With PET-OMat-S (machine-learned potential), we obtain for Ga₃P₂As (No. 115) a directionally averaged lattice thermal conductivity κ_L at 300 K of 28.69 W/(m·K), an in-plane (⊥ c) lattice thermal conductivity at 300 K of 31.94 W/(m·K), a phonon thermal conductivity along the c-axis at 300 K of 22.20 W/(m·K) and a mean phonon thermal conductivity κ_ph at 300 K, excluding phonon-isotope scattering of 29.42 W/(m·K).
Calculations on calcium fluoride (CaF₂) (No. 136) with PET-MAD-S 1.6 (machine-learned potential) yield a directionally averaged lattice thermal conductivity κ_L at 300 K of 6.600 W/(m·K), an in-plane (⊥ c) lattice thermal conductivity at 300 K of 5.383 W/(m·K), a phonon thermal conductivity along the c-axis at 300 K of 9.034 W/(m·K) and a mean phonon thermal conductivity κ_ph at 300 K, excluding phonon-isotope scattering of 6.619 W/(m·K). When CaF2 (Fm-3m) is measured, the thermal conductivity is 9.71 W/(m K) (298 K). When CaF2 (fluorite, Fm-3m) is measured, the thermal conductivity is 9.7 W/(m K) (300 K). When CaF2 (phase not stated) is measured, the thermal conductivity is 10 W/(m K) (undoped).
Calculations on zinc-blende BP with r2SCAN yield a directionally averaged lattice thermal conductivity κ_L at 300 K of 461.4 W/(m·K) and a mean phonon thermal conductivity κ_ph at 300 K, excluding phonon-isotope scattering of 512.0 W/(m·K). In experiments on it, the thermal conductivity is 540 W/(m K).
With PBEsol, we obtain for ordered Mg₀.₄Cd₀.₂Zn₀.₄O (No. 166) (-0.75% uniaxial strain along [1-100]) (remark: doubtful: the result may have an error that comes from the set-up or the analysis) a directionally averaged lattice thermal conductivity κ_L at 300 K of 6.038 W/(m·K), an in-plane (⊥ c) lattice thermal conductivity at 300 K of 6.830 W/(m·K), a phonon thermal conductivity along the c-axis at 300 K of 4.453 W/(m·K) and a mean phonon thermal conductivity κ_ph at 300 K, excluding phonon-isotope scattering of 6.134 W/(m·K).